Calculated properties

* tetragonal Ba₂Mn₃As₂O₂ (space group I4̄m2, No. 119), ε_[110] = -3%, uniaxial: DFT (PBEsol) magnetic moment 0.41 μB per atom
* hexagonal FeNiP (space group P6̄2m, No. 189): DFT (PBE) mean atomic volume 11.0 Å³/atom